First-principles data

half-Heusler TbNiSb
functional: r²SCAN
remark: 4f moments left out
magnetization M: 0.0 μB/atom